First-principles data

Q: What does GGA-PBEsol give for the band of the Si-O stretch of OH bonded to Si (mixed with the motion of the slab's own bonds; bend of OH bonded to Si; the higher in wavenumber of 2 such; 2 modes per cell) at the reacting site after the step O-HfBr3* + H2O → O-HfBr2(OH)* + HBr (earlier: HfBr4 binds at O-H and loses Br as HBr) on alpha-cristobalite SiO₂ (101) surface carrying 4.9 × 10¹⁴ single silanols/cm² (cell area 1.6 nm²) (remark: not checked against measurements; the product may have lower forms; rough, from few k-points)?
A: The in-plane IR intensity per cell (x + y) is 150 km/mol.